DFT results

Zr₆C₃N₂ [C2/m, No. 12] / SevenNet-l3i5 (machine-learned potential) / bulk elastic modulus 187 GPa
Mn₄Co₃Ni [Fmm2, No. 42] / MACE-MPA-0 (machine-learned potential) / bulk elastic modulus 87 GPa
KPbF₂Br [Cmcm, No. 63] / GGA-PBEsol / bulk elastic modulus 27 GPa
ScPt₂Zn [I4̄m2, No. 119] / GGA-PBEsol / bulk elastic modulus 175 GPa